Formula	Space group	Case	Functional	Remark	Substitution energy [eV]
La3 N1 O1 S2	C2/m	chlorine dopant on a sulfur site (6-fold site), 1/8 substitution	r2SCAN+SOC	doubtful: it includes the strain energy of another functional's geometry	0.56